Relaxed structures from a DFT study of the aqueous cleavage of the Hf-N bond of Hf(NH2)3-NHHf(NH2)3 (a cluster model of a nitrogen-rich nitride of Hf) by H2O2 (keeping its O-O bond); 3 further explicit waters

They can include metastable forms and fragments. Learned potentials proposed many of the starting structures.

An intermediate (21 H, 2 Hf, 7 N and 5 O atoms, singlet), relaxed in B3LYP-D4 in a continuum of water:
35
pbc="F F F"
N 3.15 -0.826 2.555
Hf 1.067 -0.917 1.386
N 0.753 -2.88 2.12
N 2.403 -2.283 -0.288
N -0.519 -0.919 -0.259
Hf -1.53 0.864 -1.2
N -1.667 1.741 1.035
N -2.277 3.079 -1.632
N -2.131 0.125 -3.076
O 0.231 1.271 -2.3
O 0.41 1.984 -1.025
O 2.041 0.674 0.283
O 0.074 0.057 2.657
O -3.425 0.267 -0.606
H 3.501 0.131 2.648
H 3.066 -1.202 3.503
H 2.874 0.544 -0.188
H 1.155 -3.748 1.766
H 3.298 -2.616 0.08
H 2.623 -1.763 -1.142
H 1.893 -3.119 -0.586
H -2.622 1.728 1.399
H -1.332 2.703 1.127
H -3.033 -0.29 -3.311
H -1.275 -1.505 0.111
H -1.573 0.166 -3.93
H -2.131 3.337 -2.611
H 0.226 -3.11 2.963
H -3.278 3.192 -1.45
H 1.154 1.425 -0.488
H -0.145 -1.462 -1.045
H -1.083 1.164 1.676
H -1.797 3.788 -1.07
H -3.992 -0.239 -1.203
H 3.894 -1.362 2.1

An intermediate (21 H, 2 Hf, 7 N and 5 O atoms, singlet), relaxed in B3LYP-D4 in a continuum of water:
35
pbc="F F F"
N -1.717 -0.868 3.824
Hf -0.289 -0.156 2.068
N -1.905 -1.374 0.881
N 0.593 -2.469 2.438
N 0.865 -0.281 0.165
Hf 0.026 0.724 -1.769
N -0.634 1.594 -3.939
N 1.162 -0.657 -2.968
N 2.118 2.041 -2.284
O -0.77 2.705 -1.384
O 0.106 2.455 -0.231
O -1.107 1.528 1.75
O 1.169 0.354 3.396
O -1.575 -0.291 -1.661
H -2.641 -0.432 3.755
H -1.877 -1.879 3.856
H -2.862 -1.186 1.193
H -1.807 -2.392 0.868
H 1.761 -0.26 3.852
H 1.605 -2.474 2.283
H 0.455 -2.816 3.392
H -1.416 2.253 -3.894
H -0.918 0.836 -4.565
H 0.8 -1.55 -3.303
H 1.077 -1.247 -0.099
H 1.994 3.043 -2.118
H 2.453 1.942 -3.245
H -1.837 -1.032 -0.114
H 1.994 -0.444 -3.519
H 2.891 1.746 -1.681
H 1.784 0.144 0.333
H 0.13 2.083 -4.413
H 0.21 -3.187 1.818
H -0.498 2.149 0.577
H -1.343 -0.605 4.74

An intermediate (21 H, 2 Hf, 7 N and 5 O atoms, singlet), relaxed in B3LYP-D4 in a continuum of water:
35
pbc="F F F"
N 0.569 1.646 1.533
Hf 1.916 0.776 -0.204
N 0.863 2.823 -1.204
N 3.384 2.351 0.837
N 0.152 -0.17 -1.204
Hf -1.897 -0.685 -0.242
N -1.519 -2.914 -1.351
N -3.281 -2.02 1.183
N -0.372 -1.797 1.274
O -2.602 -0.032 -2.106
O -3.695 -0.681 -1.316
O 3.18 0.88 -1.817
O 2.422 -0.743 0.769
O -2.037 0.842 0.883
H -0.431 1.374 1.352
H 0.824 1.262 2.446
H -0.149 2.856 -1.05
H 1.233 3.711 -0.852
H 3.318 2.362 1.859
H 3.233 3.317 0.53
H 4.358 2.13 0.613
H -0.575 -3.299 -1.261
H -1.686 -2.806 -2.355
H -4.265 -1.788 1.027
H -0.095 0.354 -2.048
H -0.591 -1.541 2.24
H 0.616 -1.528 1.126
H 0.997 2.844 -2.219
H -3.102 -1.862 2.178
H -0.408 -2.819 1.241
H 0.512 -1.063 -1.559
H -2.155 -3.651 -1.036
H -3.199 -3.03 1.035
H 3.89 0.235 -1.938
H 0.59 2.663 1.636
